First-principles data

1. w-boron nitride (space group P6<sub>3</sub>mc), P<sub>N</sub>, 1 in every 18 substituted: HSE06@PBE theoretical maximum gap around the Fermi energy 5.513 eV, theoretical gap between the highest occupied and lowest unoccupied levels 5.513 eV [experiment: undoped BN (phase not stated): band gap 6.0 eV (indirect)]
2. cubic barium difluoride: WC theoretical maximum gap around the Fermi energy 6.859 eV, theoretical gap between the highest occupied and lowest unoccupied levels 6.859 eV [experiment: band gap 11.0 eV (cubic fluorite)]